We ran PET-MAD-S 1.6 (machine-learned potential) on La1 Ru1 Si3 (I4mm) and found that its formation enthalpy is -0.72 eV/atom.